Computed values

crystal & space group & functional & density of states at the Fermi energy [per eV per atom] \\
\hline
CaLa₂As₂ & P4/mbm & r2SCAN+rVV10 & 0.31 \\
Mg₂Rh₃Ge & Cmmm & DFT-r2SCAN & 0.22 \\
Y₂Rh₃Cu & R3̄m & DFT-r2SCAN & 0.76 \\
Cs₂CoCrSe₄ & Fddd & r2SCAN+rVV10 & 0.26 \\
Ba₃Ti₂O₆ & I4/mmm & r2SCAN+U & 0.15 \\
Pd₃Ga₂S₂ & R3̄m & DFT-r2SCAN & 0.32 \\
LaRh₄As₃ & P4/mmm & DFT-r2SCAN & 0.46 \\
CrMnGaC & P6₃mc & DFT-r2SCAN & 0.26 \\
ordered Ba₀.₅Ca₀.₅LaIn₂ & R3̄m & DFT-r2SCAN & 0.62 \\
Li₆AuSn & R3̄m & DFT-r2SCAN & 0.25 \\
MgPd₃Zn₂ & P4/mmm & DFT-r2SCAN & 0.22 \\
Zn₃Ga₂Al₃ & Immm & DFT-r2SCAN & 0.31 \\
BaZr₃N₄ & P6₃/mmc & DFT-r2SCAN & 0.24 \\
Sr2PdBr & P21/m & r2SCAN+rVV10 & 0.39 \\
SrIn₂Sn₂ & I4/mmm & DFT-r2SCAN & 0.36 \\
ScZrCoIr & F4̄3m & DFT-r2SCAN & 0.33 \\
Zr₃Ag₂ & I4/mmm & DFT-r2SCAN & 0.88 \\
Mg₄RhPdGe₂ & P6̄m2 & DFT-r2SCAN & 0.17 \\
Y₄Mg₃Ir & P4/mmm & DFT-r2SCAN & 0.80 \\
CoPt & P4/nmm & DFT-r2SCAN & 0.84 \\
Y₄CuAu₃ & Pmm2 & DFT-r2SCAN & 0.72 \\
Ca₂Rh₃PtAs₄ & P4̄m2 & DFT-r2SCAN & 0.56 \\
CrNb2Te2Se4 & P1 & r2SCAN+rVV10 & 0.51 \\
Sr3Pd6Sn2 & Im-3m & DFT-r2SCAN & 0.59 \\